First-principles data

Si₀.₅Ge₀.₅(100)-(2×1):Cl (one Cl per dimer atom), etch step (*Si)2SiCl2 → the surface without it + SiCl2(g) (SiCl2 leaving; once the site has reacted with 1 Cl2), reacting Si initially bonded to two Cl (2.04, 2.06 Å) and two Si (2.33, 2.33 Å), breaking the 2.33 Å bond, cell area 1.22 nm² by r2SCAN+rVV10 (remark: includes the strain of a crowded layer; its k-points omit Γ, so the gap may be too wide; one random arrangement of the alloy) => vacuum-aligned HOMO level of the starting slab -6.28 eV, pre-reaction lowest unoccupied energy level of the slab with respect to vacuum -4.85 eV, highest occupied energy level of the slab relative to vacuum after the reaction step and removal of any gaseous product -6.37 eV, E_LUMO of the reacted slab (E_vac = 0, any gas product removed) -5.58 eV
AlCp adsorbed on Al/Sc-terminated Al3Sc(111) by detailed balance with unit sticking on optB88-vdW//rev-vdW-DF2 (remark: the same calculation in rev-vdW-DF2 missed its lab check on binding energies) => base-10 logarithm of the desorption rate constant in s⁻¹ at 200 °C -1.0, base-10 logarithm of the desorption rate constant in s⁻¹ at 300 °C 1.9, base-10 logarithm of the desorption rate constant in s⁻¹ at 400 °C 3.9
zincblende CSi, C interstitial, 3C polytype, charge +1, spin 1/2, about D2 symmetry, nucleus: Si with 4 C at 1.88 to 1.90 Å, 3.49 Å from the atom with the most spin, mean of 4 alike by PBEsol on HSE06 geometries (remark: the isotropic part lacks core polarization) => isotropic hyperfine interaction with the ²⁹Si nucleus -3.32 MHz, anisotropic ²⁹Si hyperfine constant b (A∥ = a + 2b) -0.32 MHz
cuprite (Cu₂O), Zn incorporated on the Cu sublattice, most favourable atomic arrangement for each defect charge by HSEsol (remark: not checked against measurements) => minimum principal component of the elastic dipole tensor, charge state -1, Fermi level at the valence band maximum (positive for expansion) 1.1 eV, elastic dipole P_mid (intermediate eigenvalue, positive for outward expansion of the crystal), charge -1, E_F = VBM 1.8 eV, largest principal value of the elastic dipole tensor in charge state -1 with the Fermi level at the VBM (positive for lattice expansion) 3.6 eV
dissociation of adsorbed TiF₂ into TiF* and F* on Si-terminated C54 TiSi₂(111) by optB88-vdW//rev-vdW-DF2 (remark: this method puts whole depositions too far uphill) => ΔE_rxn (species adsorbed separately) 0.03 eV
pseudomorphic Ru overlayer on Au(110), film thickness of 3 monolayers by r2SCAN+rVV10 (remark: two layers have merged into one denser, buckled layer) => WF 4.77 eV, shortest adlayer–Au(substrate) interatomic distance, first adlayer 2.76 Å, QTAIM (Bader) charge per atom of the first layer 0.22 e, surface-layer spin moment per atom, magnitude, from Hirshfeld analysis 0.32 Bohr magnetons, top-layer d-band center, ε_d − E_F -1.53 eV
am-In₂O₃, In atom (with a share of the trapped electrons; neighbours O at 2.12, 2.12, 2.14 and 2.20 Å; nearest metal In at 3.04 Å; 2.75 Å from the defect) at interstitial H (charge -1; as a hydroxyl; nearest metals In at 2.6 Å, In at 2.7 Å, In at 2.8 Å, In at 2.9 Å and In at 2.9 Å) by r2SCAN ΔSCF (remark: not checked against measurements; a learned potential made the glass; it may ionize in a larger cell; metals trap two of the electrons, and in HSE06 such forms are almost never as stable as charge +1; includes a lasting rearrangement of the glass; without the cell's charged background, about 0.2 eV higher per unit of positive charge) => indium 3d core-level binding energy minus its mean value in the film without defects -0.37 eV
an adatom of Te on free-standing monolayer 2H-MoTe2 by hybrid DFT (HSE06) (remark: such sites, shapes and spins missed their lab check) => total magnetic moment (spin only) in charge state 0 0.0 Bohr magnetons
gas-phase dissociation BH(OMe) → BH + OCH3 by ωB97M-V//ωB97X-D3(BJ) (remark: not checked against measurements) => bond dissociation energy (BDE) at 0 K 4.99 eV
α-phase Al₂O₃(0001) surface after hydroxylation, with an areal density of bridging OH of 15.3 nm⁻², reaction O-H* + O-Co(C5H5)* → (O)2Co* + CpH (later ligand exchange; following O-H* + CoCp2 → O-Co(C5H5)* + CpH; the grafted Co is bonded to one O and two OH of the surface), lateral cell area of 1.37 nm² by HSE06-D3(BJ)//r2SCAN+rVV10 (remark: r2SCAN+rVV10 missed its lab check on barriers; a spin crossing wasn't calculated; the reference surface isn't in its lowest form; the surface rearranged as it relaxed) => reaction barrier referenced to the starting point of the path 1.53 eV, activation energy of the reverse reaction starting from the adsorbed products 0.35 eV, overall reaction barrier, maximum energy rise from any state to a subsequent state, including product desorption 2.55 eV
an O vacancy near the interface of amorphous Al2O3 on amorphous InGaZnO4, 0.2 Å into the amorphous InGaZnO4 from interface 1, at a site bonded to 1 Al + 1 Ga + 1 Zn by DFT (r2SCAN) (remark: one site in one model; a metastable level in HSE06; the glass itself may hold the carrier; the same calculation in HSE06 missed its lab check) => (+1/0) charge transition level above the VBM of amorphous InGaZnO₄ 1.24 eV
isolated S⁰–Os⁰ atom pair, lowest state found, E(AB) − E(A) − E(B) by scalar-relativistic CCSD(T) (remark: not checked against measurements) => interaction energy at a separation of 0.4 Å 3313.6 eV, interaction energy at a separation of 0.45 Å 2339.3 eV, interaction energy at a separation of 0.5 Å 1681.3 eV, interaction energy at a separation of 0.6 Å 926.5 eV, interaction energy at a separation of 0.7 Å 547.2 eV, interaction energy at a separation of 0.8 Å 332.6 eV